Compound; Functional; Spacing [Å]
Bi(0001) on Y2SiO5(001) (X2 oxyorthosilicate structure); r2SCAN+rVV10; 2.42
Ag(001) on Al2O3(11−20) (corundum structure); r2SCAN+rVV10; 2.08
NiAl(110) bonded to AlF3(01−12) (rhombohedral trifluoride type); r2SCAN+rVV10; 2.04
Na(110) bonded to KBr(001) (rock salt type); r2SCAN+rVV10; 3.42
Sb(0001) bonded to CaTiO3(100) (orthorhombic perovskite type); r2SCAN+rVV10; 2.68
Re(0001) bonded to SrF2(110) (fluorite type); r2SCAN+rVV10; 2.37
Pt(001) bonded to NaTaO3(010) (orthorhombic perovskite type); r2SCAN+rVV10; 2.25
Fe(110) bonded to CaF2(111) (fluorite type); r2SCAN+rVV10; 2.34
Cr(110) on Ga2O3(100) (β-gallia structure); r2SCAN+rVV10; 1.95
Au(111) bonded to ZrSiO4(100) (zircon type); r2SCAN+rVV10; 2.30
Ag(001) bonded to PbO(001) (litharge type); r2SCAN+rVV10; 2.76
Sn(100) on MgTiO3(10−14) (ilmenite structure); r2SCAN+rVV10; 2.26
Cr(110) bonded to MgO(110) (rock salt type); r2SCAN+rVV10; 1.99
Cr(110) on Si2N2O(010) (sinoite structure); r2SCAN+rVV10; 1.71
Mo(110) bonded to KBr(001) (rock salt type); r2SCAN+rVV10; 2.44
Cu(001) on AlF3(10−10) (rhombohedral trifluoride structure); r2SCAN+rVV10; 2.41
Cr(110) on ReB2(11−20) (rhenium diboride structure); r2SCAN+rVV10; 1.87
Y(0001) bonded to IrO2(110) (rutile type); r2SCAN+rVV10; 0.89
Pb(111) bonded to ZrO2(−111) (baddeleyite structure); r2SCAN+rVV10; 2.48
W(110) bonded to LaScO3(100) (orthorhombic perovskite type); r2SCAN+rVV10; 1.61
Ir(111) on MoO3(100) (molybdite structure); r2SCAN+rVV10; 2.03
TiN(001) bonded to BaWO4(101) (scheelite type); r2SCAN+rVV10; 2.28
Rh(001) bonded to BeO(10−10) (wurtzite type); r2SCAN+rVV10; 2.23
Pt3Sn(111) on IrO2(100) (rutile structure); r2SCAN+rVV10; 1.69